Calculated properties

crystal  space group  case  theory  remark  result
LiAg3  Fm-3m  -  PBE  doubtful: the cell and its end members may not have kept one structure  alloy formation energy referenced to the Im-3m phases of lithium and silver -136.7 meV per atom
tetragonal As2FeRbZr  I-4m2, no. 119  (100)-oriented surface, t_film = 8.4 Å  PBEsol  -  electronic DOS in a window of about ±0.2 eV centered on the Fermi energy 0.611 states/eV per atom; spin polarization around the Fermi energy -69.85 %; maximum local spin moment 2.342 μB
W2S3Se  P3m1  under +1% of biaxial strain in the (0001) plane  HSE06  -  calculated width of the largest electronic gap close to E_F 1.355 eV; calculated E_LUMO − E_HOMO 1.355 eV
monoclinic Ni5Pd  C2/m, no. 12  (100)-oriented surface, t_film = 12.4 Å  PBE  -  electronic DOS in a window of about ±0.2 eV centered on the Fermi energy 1.813 states/eV per atom; spin polarization around the Fermi energy -81.45 %; maximum local spin moment 0.769 μB
tetragonal CuFe2O4  I4_1/amd, no. 141  Au(Cu) defect, 1 out of 4  PBEsol  -  lattice parameter along the a axis 5.729 Å; length of lattice vector c 8.204 Å; mean distance between the dopant and its 4 nearest neighbours 2.107 Å; volume change per atom 3.050 %
tetragonal NbTaTe8  P422, no. 89  -  PBEsol  -  calculated E_LUMO − E_HOMO 0.000 eV
orthorhombic Fe3Ge2Mn3  Amm2, no. 38  Fe(Ge)[0] defect (site 2 of 2), 32-atom supercell, referenced to the pure elements  PET-OMat-S (machine-learned potential)  -  energy of formation 1.03 eV
NiIn2  I4/mcm  (101) surface, 4.2 Å film  PBE  -  mean NN distance 2.636 Å; slab thickness between the outermost nuclei 2.462 Å; shortest interatomic contact 2.553 Å
orthorhombic HfSi8Ti3  C222, no. 21  Vac(Ti)[0] defect (site 1 of 2), 24-atom host supercell  LDA  -  electronic DOS in a window of about ±0.4 eV centered on the Fermi energy 0.439 states/eV per atom
HfSi3O8  C2/m  neutral Hf-on-Si antisite (site 1 of 2), 24-atom cell, from the pure elements  PBEsol  doubtful  energy of formation -1.19 eV
orthorhombic S4SnTi  Imma, no. 74  (110)-oriented surface, t_film = 10.0 Å  PBEsol  -  surface formation energy 0.33 J/m^2
tetragonal La2O2Te  I4/mmm, no. 139  (101)-oriented surface, t_film = 11.8 Å  PBE  -  surface formation energy 0.73 J/m^2
Hf5C2N3  C2/m  O substituting for N (site 2 of 2), 1 in 9  SevenNet-0 (machine-learned potential)  -  ΔE_sub -1.54 eV
α-Ga2O3  -  (0001)-oriented surface, t_film = 6.7 Å  MACE-MPA-0 (machine-learned potential)  -  surface formation energy 0.90 J/m^2
triclinic HgS3Sb  P-1, no. 2  -  PBE+D3(BJ)  -  formation enthalpy -0.07 eV/atom
tetragonal Ni2Si2Y  I4/mmm, no. 139  In(Si) defect, 1 out of 10  PET-MAD-S 1.6 (machine-learned potential)  -  ΔE_sub 1.68 eV